Computed values

We ran DD-RSH-CAM on phosphorus at the sulfur position in scandium sesquisulfide (space group Fddd, orthorhombic) (Wyck. 32h, x/a = 0.12, y/b = 0.37, z/c = 0.21) and found that its transition level above valence band (+3/+1) is 0.95 eV, its transition level below conduction band (+3/+1) is 1.43 eV, its transition level above valence band (+1/0) is 1.06 eV, its transition level below conduction band (+1/0) is 1.31 eV, its transition level above valence band (0/-1) is 1.07 eV and its transition level below conduction band (0/-1) is 1.31 eV.

We ran r2SCAN with HSE06 band edges on interstitial H in ScAlO3 perovskite (space group Pnma) (in the growth that favours it most) and found that its formation energy with Fermi level in mid gap is 1.92 eV.

We ran r2SCAN on β-divanadium nitride (101̄0) (space group P3̄1m, trigonal) (a half-occupied layer of V₂N termination above V₂N) and found that its outer atoms move out from slab middle (V) is -0.26 Å and its outer atoms move out from slab middle (N) is -0.02 Å.

We ran r2SCAN on Al₄BaO₇ (001) (space group C2/c, monoclinic) (O termination above O and Al₂O, from the bulk band edges) and found that its electron affinity is 1.69 eV.

We ran HSE06 on a vacant vanadium site in BaZn₃V₂O₁₀H₂ (space group R3̄m, rhombohedral) (remark: By its imaginary polar vibration the perfect crystal would distort at 0 K, and these numbers are for the undistorted form) and found that its transition level above valence band (+2/+1) is 1.60 eV and its transition level below conduction band (+2/+1) is 3.05 eV.

When Ni₃Mo₂O₁₁Te (001) (space group C2/m, monoclinic) (2 O termination above O) is calculated with r2SCAN+U, the filled surface states above valence top is 0.32 eV and the tensile surface stress averaged over directions is 0.6 N/m.

We ran r2SCAN on Ir₃MnBa₂O₁₂ (101̄1) (space group R3̄m, rhombohedral) (O termination above 0.5 O (out of 2 O) and Ba) and found that its work function is 4.10 eV.

We ran HSE06 on Bi₂CaSr₂ (0001) (space group P3̄m1, trigonal) (Sr termination above Bi, from the bulk band edges) and found that its electron affinity is 2.43 eV.

We ran r2SCAN on Ni migration by the vacancy mechanism in ZnSe (space group F-43m) (zinc-blende, on Zn's site, paired with a vacancy of Zn, charge -2, unpaired electrons: 2) and found that its migration barrier (in all three dimensions) is 1.18 eV and its top of the highest hop in which the guest moves is 0.90 eV.

We ran HSE06 on the (10-1) surface of PrVO3 (space group P21/c) (ending in 2 O over O, from the bulk band edges) (remark: 4f levels left out) and found that its electron affinity is 1.89 eV.

We ran r2SCAN on zirconium dioxide (010) (space group Pca2₁, orthorhombic) (O termination above Zr, O and O) and found that its outer atoms move out from slab middle (O) is -0.06 Å.

We ran r2SCAN+rVV10 with HSE06 band edges on Zr on La's site in BaLaAuSeS2 (space group Cmcm) (remark: further charges may be stable) and found that its transition level above valence band (+1/0) is 1.76 eV and its transition level below conduction band (+1/0) is 0.67 eV.